DFT results

rVV10 gives InAl5N5Sb [P3m1] a formation enthalpy of -0.9 eV/atom.
vdW-DF-cx predicts that Ta6CN2 [P312] (remark: doubtful: it includes the strain energy of another functional's geometry) has a formation enthalpy of -1.0 eV/atom.